Calculated properties

Crystal  System  Theory  Remark  Result
the reaction Mo(acac)3* → Mo(CH3C(O)CC(CH3)O)(acac)2* + H* on Mo(110) precovered with 6.8 NH per nm²  1.75 nm² cell, acac: acetylacetonate  RPBE//rev-vdW-DF2  -  ETS − E(gas-phase reactant) 1.64 eV; transition-state destabilization relative to the clean surface, both energies referenced to the gas (positive = less stable) 3.00 eV
dissociation of adsorbed HI into adsorbed H and I on Ru(0001) with 6.9 preadsorbed Cl atoms per nm²  1.02 nm² of surface per periodic cell  RPBE//rev-vdW-DF2  any barrier to entering the layer is left out  ETS − E(gas-phase reactant) 0.86 eV
reaction Ir(MeCp)(cod)* → Ir(MeCp)* + cod* on Ir(211) precovered with 7.7 O per nm²  1.82 nm² cell, cod: 1,5-cyclooctadiene  r2SCAN+rVV10//rev-vdW-DF2  the same calculation in rev-vdW-DF2 missed its lab check on clean surfaces' barriers; DFT didn't follow the whole path  ETS − E(gas-phase reactant) -1.64 eV
the reaction Rh(acac)3* → Rh(CH3C(O)CHC(CH2)O)(acac)2* + H* on Rh(211) precovered with 5.6 CO per nm²  1.78 nm² cell, acac: acetylacetonate  r2SCAN+rVV10//rev-vdW-DF2  the same calculation in rev-vdW-DF2 missed its lab check on clean surfaces' barriers; any barrier to entering the layer is left out; the slab's lower magnetic state isn't used  ETS − E(gas-phase reactant) -2.82 eV